SrRuSn3 (I4mm); r2SCAN+SOC; electronic DOS in a window of about ±0.2 eV centered on the Fermi energy: 0.677 states/eV per atom
D019 MoCo3, Ta dopant on a Co site (Ta_Co), sublattice concentration 1/18; GGA-PBEsol; substitutional energy: 1.21 eV